{"formula": "MgB2SiO6", "sg": "R-3, #148", "xc": "PBEsol", "static refractive index n(0) averaged over directions": 1.779, "ne − no": -0.113}
{"formula": "ScBSe3", "sg": "R-3c", "xc": "PBEsol", "static refractive index n(0) averaged over directions": 3.096}
{"formula": "SrCaSn4Se6", "sg": "C2/m", "xc": "r2SCAN", "remark": "doubtful", "static refractive index n(0) averaged over directions": 3.821}
{"formula": "InGaS2", "sg": "Pmn21, #31", "xc": "PBEsol", "static refractive index n(0) averaged over directions": 3.178}
{"formula": "Al5P4Sb", "sg": "I-4", "xc": "PBEsol", "static refractive index n(0) averaged over directions": 3.051}
{"formula": "Ba2AuO2Br", "sg": "R-3m, #166", "xc": "PBEsol", "static refractive index n(0) averaged over directions": 1.982, "ne − no": 0.014}
{"formula": "MgAgCl3", "sg": "R-3", "case": "+3% biaxial strain in the (0001) plane", "xc": "r2SCAN", "static refractive index n(0) averaged over directions": 1.796, "ne − no": -0.085}
{"formula": "SrZnSi2N4", "sg": "I-4", "xc": "PBEsol", "static refractive index n(0) averaged over directions": 2.397, "ne − no": -0.108}
{"formula": "Na2BaO2", "sg": "P-3m1", "xc": "PBEsol", "static refractive index n(0) averaged over directions": 1.909, "ne − no": -0.062}
{"formula": "K2SnGeBr6", "sg": "R3, #146", "case": "constrained to the Ag2SnGeBr6 lattice", "xc": "r2SCAN", "remark": "doubtful", "static refractive index n(0) averaged over directions": 2.275}
{"formula": "ScInN2", "sg": "R-3m, #166", "xc": "PBEsol", "static refractive index n(0) averaged over directions": 3.015, "ne − no": -0.087}
{"formula": "Sc6GaN7", "sg": "R-3", "xc": "PBEsol", "static refractive index n(0) averaged over directions": 3.309}
{"formula": "CsKNa2Te2", "sg": "P-3m1", "xc": "PBEsol", "static refractive index n(0) averaged over directions": 2.109}
{"formula": "Be4CdZn3S8", "sg": "P3m1, #156", "xc": "PBEsol", "static refractive index n(0) averaged over directions": 2.405, "ne − no": 0.094}
{"formula": "Mg2SnSiN4", "sg": "I-42m, #121", "xc": "PBEsol", "static refractive index n(0) averaged over directions": 2.320}
{"formula": "Ba2PtSe", "sg": "R-3m", "xc": "PBEsol", "static refractive index n(0) averaged over directions": 2.818}
{"formula": "In2Al5P7", "sg": "R3m, #160", "xc": "PBEsol", "static refractive index n(0) averaged over directions": 2.989}
{"formula": "Cs2CaMgP2", "sg": "P-4m2, #115", "xc": "PBEsol", "static refractive index n(0) averaged over directions": 2.544}
{"formula": "LiBSiS4", "sg": "I-4, #82", "xc": "PBEsol", "static refractive index n(0) averaged over directions": 2.330, "ne − no": 0.024}
{"formula": "CsLuO2", "sg": "P63/mmc, #194", "xc": "PBEsol", "static refractive index n(0) averaged over directions": 2.087, "ne − no": -0.046}
{"formula": "RbKCa2Sb2", "sg": "P4mm, #99", "xc": "PBEsol", "static refractive index n(0) averaged over directions": 2.500}
{"formula": "YSi2TaO8", "sg": "I-4m2, #119", "xc": "PBEsol", "static refractive index n(0) averaged over directions": 2.045, "ne − no": 0.083}
{"formula": "Ba2AgO2F", "sg": "R-3m", "xc": "PBEsol", "static refractive index n(0) averaged over directions": 1.937, "ne − no": -0.101}
{"formula": "BaCaPBr", "sg": "R3m", "xc": "PBEsol", "static refractive index n(0) averaged over directions": 2.459}